Simulation summary

When an O atom (bonded to 3 In and 1 Zn; 3.34 Å from the defect) at an O vacancy with one H 2.6 Å away (charge -1; as H on metal; the missing O was bonded to 3 In; the metals nearest to the vacant site are In at 1.5 Å, In at 2.0 Å, In at 2.3 Å, Ga at 3.1 Å and Zn at 3.2 Å) in amorphous mixed oxide of indium, gallium and zinc in the atomic proportions 2:3:1 is calculated with r2SCAN meta-GGA (remark: not checked against measurements; a learned potential made the glass; metals trap two of the electrons, and in HSE06 such forms are almost never as stable as charge +1; without the cell's charged background, about 0.2 eV higher per unit of positive charge; with the core hole its sign may differ), the initial-state chemical shift of the O 1s binding energy from its mean in the defect-free film is -0.04 eV and the change in the atom's initial-state O 1s binding energy on introducing the defect is -0.10 eV.
We ran r²SCAN+rVV10 on rev-vdW-DF2 geometries on an ordered monolayer of the phosphonic acid C4H11O3P (R-PO(OH)2 → RPO3H* + ½ H2, R = butyl) on bare Nb(110) substrate (4.34 molecules per nm², 1 per cell) (remark: this kind of calculation missed its lab check; such changes were mostly too negative) and found that its work function change upon coating is -2.53 eV.
When the (As(Si)–Ga(Si)) defect complex in 4H-silicon carbide (4H polytype, charge 0, on the Si site with 4 C at 1.88 to 1.89 Å and the Si site with 4 C at 1.89 to 1.90 Å, atom: C with 2 Si at 1.86 Å, 1 As at 1.89 Å and 1 Ga at 2.01 Å, 1.9 Å from the defect) is calculated with r2SCAN meta-GGA, the C Bader charge q (ground state) is -2.06 e and the defect-induced change in the Bader charge on carbon is 0.71 e.
When the metal atom (of those within 4 Å) whose 1s level changes most at interstitial H (charge +1) in a-InGaO (In:Ga = 3:1) is calculated with HSE06 ΔSCF on r²SCAN geometries (remark: not checked against measurements; a learned potential made the glass; without the cell's charged background, about 0.2 eV higher per unit of positive charge; some sites aren't minima in HSE06; some sites include a lasting rearrangement of the glass), the mean Ga 2p core-level binding-energy shift over 8 Ga sites (relative to the Ga mean in the defect-free film) is 0.24 eV, the lowest shift in Ga 2p core-electron binding energy (ΔCEBE) among 8 gallium sites, measured from the gallium mean in the defect-free film is 0.01 eV, the shift in Ga 2p core-electron binding energy (ΔCEBE) from the Ga average of the film without defects, maximum of 8 gallium sites is 0.75 eV, the site-averaged Ga 2p CLS in 4-fold oxygen coordination (4 sites, site BE minus mean Ga BE in the defect-free film) is 0.31 eV and the site-averaged Ga 2p CLS in 5-fold oxygen coordination (3 sites, site BE minus mean Ga BE in the defect-free film) is 0.19 eV.
When an O atom (of a hydroxyl; neighbours Ga at 1.92 Å (which has 4 O), Ga at 1.94 Å (5 O); H at 0.990 Å; 0.99 Å from the defect) at interstitial H (charge +1; as a hydroxyl; nearest metals Ga at 2.4 Å, Ga at 2.4 Å, Ga at 2.6 Å, Ga at 2.9 Å and Ga at 2.9 Å) in a-GaZnO (Ga:Zn = 2:1) is calculated with HSE06 ΔSCF on r²SCAN geometries (remark: a learned potential made the glass; includes a lasting rearrangement of the glass; without the cell's charged background, about 0.2 eV higher per unit of positive charge), the O 1s XPS binding energy shift vs. the mean over O atoms in the defect-free film is 1.43 eV.
When gaseous Cr(C2Me2)(CO)4 (name: (2-butyne)tetracarbonylchromium) is calculated with binary-encounter-Bethe (BEB) theory on Hartree-Fock orbitals with an ωB97M-V threshold (remark: not checked against measurements), the electron-impact TICS at 50 eV is 19.8 Å², the electron-impact TICS at 70 eV is 22.0 Å², the electron-impact TICS at 100 eV is 22.4 Å², the electron-impact TICS at 200 eV is 19.0 Å², the electron-impact TICS at 500 eV is 11.8 Å² and the electron-impact TICS at 1000 eV is 7.30 Å².
When the reaction Cu(hfac)2(g) + Al(CH3CH(CH2)CH3)3(g) → CuAl(s) + 2 Hhfac(g) + 1/2 CH3CH(CH3)CH3(g) + 5/2 CH3C(CH2)CH3(g) (Hhfac: hexafluoroacetylacetone (enol), hfac: hexafluoroacetylacetonate) is calculated with optB88-vdW//rev-vdW-DF2 (remark: this method missed its lab check, putting depositions too far uphill), the electronic energy of reaction is 0.24 eV, the ΔrG at 200 °C, pi = 1 bar for every gas is -2.31 eV, the ΔrG at 300 °C, pi = 1 bar for every gas is -2.81 eV and the ΔrG at 400 °C, pi = 1 bar for every gas is -3.29 eV.
We ran ωB97X-D3(BJ) on gaseous Mg(OH)(Me-amd) (name: (N,N'-dimethylacetamidinato)(hydroxo)magnesium) and found that its Mg partial atomic charge (Hirshfeld) is 0.64 e, its sum of Hirshfeld atomic charges over the OH ligand is -0.41 e and its Hirshfeld group charge of the N,N'-dimethylacetamidinate is -0.23 e.
We ran r²SCAN+rVV10 on the reaction O-H* + SiH2(NEt2)2 → O-SiH2(NEt2)* + HNEt2 (first ligand exchange) on monoclinic HfO2(001) bearing 7.6 bridging OH per nm² (hydroxylated) (1.06 nm² cell) (remark: this method missed its lab check on barriers) and found that its overall energy barrier including desorption (largest rise from any state to a subsequent one) is 0.63 eV.
When the reaction Ni(CH2CHCH2)2* → Ni(CH2CHCH2)* + CH2CHCH2* on Ni-terminated δ-Ni2Si(100) (axes b < a < c) precovered with 7.6 H per nm² (1.05 nm² cell) is calculated with r²SCAN+rVV10//rev-vdW-DF2 (remark: the same calculation in rev-vdW-DF2 missed its lab check on clean surfaces' barriers; it binds differently on the clean surface), the transition-state energy relative to that on the clean surface, both referenced to the gas phase is 0.49 eV.
We ran rev-vdW-DF2//r²SCAN+rVV10 on the reaction O-H* + InMe3 → O-InMe2* + CH4 (first ligand exchange) on Si(111), with one OH on each top Si atom (1.15 nm² cell) (remark: r2SCAN+rVV10 missed its lab check on barriers) and found that its transition-state energy above the adsorbed reactants is 0.58 eV, its TS energy relative to isolated reactants is -0.15 eV, its transition-state energy relative to the adsorbed products is 1.50 eV and its overall energy barrier including desorption (largest rise from any state to a subsequent one) is 0.58 eV.
We ran PBEsol on rescaled r²SCAN geometries on the O-O pair (O off-centre on a vacant Ni site) in nickel monosilicide in #62 (MnP type structure, 96-site supercell, 2.24 Å apart, on lattice sites 3.85 Å apart, sharing 2 host neighbours, each O beside 3 Si) (remark: not checked against measurements; may include binding to the vacancy beside O) and found that its binding energy Eb (positive values indicate an attractive interaction) is 0.474 eV.
When Sr on Zr's site in monoclinic ZrO2 in P21/c (charge -1, spin 1/2, about C1 symmetry, nucleus: Zr with 7 O at 1.98 to 2.34 Å, 2.11 Å from the atom with the most spin) is calculated with PBEsol on HSE06 geometries (remark: this charge is never the stable one), the ⁹¹Zr quadrupole coupling constant CQ is -42.1 MHz and the spin density integrated over the atom's Voronoi cell is -0.010 electrons.
We ran r²SCAN on r²SCAN+rVV10 geometries on the reaction Si-CH3 + HBr → Si-Br + CH4 of one molecule with one Si-CH3 bond in OSG network (SiCOH) of composition Si30C10O55H30 with a third as many CH3 groups as silicon atoms (lowest found in a search over such bonds) (remark: barely checked against measurements; the glass is a bond-switching model; probably about 0.2 eV too low, to judge by coupled cluster on molecules) and found that its E(TS) − E(free molecule) − E(empty glass) is 1.55 eV.
We ran r²SCAN+rVV10 on rev-vdW-DF2 geometries on an ordered monolayer of the thiol C7H8S (R-SH → RS* + H*, R = benzyl, H* on a surface anion) on bare (10-10) surface of GaN (remark: this kind of calculation missed its lab check) and found that its packing density with the lowest energy per molecule among 2.43, 3.04 and 4.06 is 2.43 molecules/nm².
We ran harmonic transition-state theory on optB88-vdW//rev-vdW-DF2 on the reaction SiH2Cl2* → SiHCl2* + H* on Si-terminated NbSi2(10-12) precovered with 6.5 Br per nm² (1.53 nm² cell) (remark: the same calculation in rev-vdW-DF2 missed its lab check on clean surfaces' barriers; the surface itself rearranges; the layer rearranges into a higher form than its reference, and a lower one may exist) and found that its 300 °C reverse rate constant per site at unit coverages, log10(k/s⁻¹) is 6.1 and its log10 of the reactive sticking coefficient at 300 °C, neglecting site blocking by the layer is -12.0.